According to r²SCAN+rVV10, the reaction O-SiMe3* + O3 → O-SiMe2(OOOMe)* (oxidant's insertion; following O-H* + SiMe3(NMe2) → O-SiMe3* + HNMe2; the grafted Si is bonded to one O of the surface) on α-cristobalite SiO₂(101) with 4.9 Q3 silanols (single Si-OH) per nm² (1.63 nm² cell) (remark: not checked against measurements) has an energy of adsorption before reaction, with negative values for bound states of -0.36 eV, an energy change on going from the separated reactants to the product of -3.14 eV and a reaction energy relative to the separated reactants, product at the best site found of -3.25 eV.
At the ωB97M-V//r²SCAN+rVV10 with a CCSD(T) cluster correction level, the etch step (*Ge)2SiF2 + HF(g) → (*Ge)SiF3 + *GeH (HF breaking the Si-Ge back bond; once the site has reacted with 1 F2; Ge in place of two of the site's Si neighbours) on F-terminated Si(100)-(2×1), one F per dimer atom (1.18 nm² cell) (remark: not checked against measurements) shows an energy of adsorption before the reaction step (negative if bound) of -0.30 eV and an energy change from the separated reactants to the product of -1.10 eV.